DFT results

* Ag4TiTe4 in I-42m: GGA-PBEsol B0 48 GPa
* TiAg5 in P4/mmm: GGA-PBEsol B0 121 GPa